DFT results

| Formula | Symmetry | Method | Formation energy [eV/atom] |
|---|---|---|---|
| Al16P8I13Br11 | P1 | r²SCAN | -0.85 |